{"formula": "one hafnium atom incorporated on the silicon sublattice of NiSi at 2.5 Å below the Ni/Si-terminated (111) face", "case": "b < a < c setting", "xc": "rev-vdW-DF2", "remark": "this method missed its lab check on pure metals", "substitutional energy of Hf at the Si site (μ_Hf and μ_Si from the pure solids) [eV]": 0.20, "ΔE_seg (this site minus the equivalent site at 4.9 Å depth) [eV]": -0.32}
{"formula": "adsorbed layer of CN on Si-terminated CoSi2(111)", "case": "1.12 nm² surface supercell", "xc": "rev-vdW-DF2", "Φ(θ = 8.1 nm⁻²) [eV]": 6.37, "Bader net charge per adsorbed species (mean) at 8.1/nm² [e]": -0.90, "Φ(θ = 9.0 nm⁻²) [eV]": 7.19, "Bader net charge per adsorbed species (mean) at 9.0/nm² [e]": -0.83}
{"formula": "gas-phase ion-pair formation e⁻ + AlH3(NHMe2) → AlH2(NHMe2)⁺ + H⁻ + e⁻", "xc": "B2GP-PLYP-D3(BJ)//ωB97X-D3(BJ)", "remark": "not checked against measurements", "0 K thermochemical threshold energy [eV]": 8.39}
{"formula": "boron at the Σ9 (114)[1-10] symmetric tilt grain boundary in fcc rhodium", "case": "interstitial site of lowest energy, 1 impurity atom per 1.23 nm²", "xc": "r2SCAN meta-GGA", "remark": "this method missed its lab check", "E_seg relative to an interstitial site in bulk Rh (negative if bound) [eV]": -0.62}